Simulation summary

We ran r²SCAN+rVV10 on a vanadium substitutional on tin in NbSnS2Se2 in No. 164 (1 in 4) and found that its DOS near EF (about ±0.4 eV) is 0.361 states/eV per atom and its maximum site-projected spin moment is 1.586 μ_B.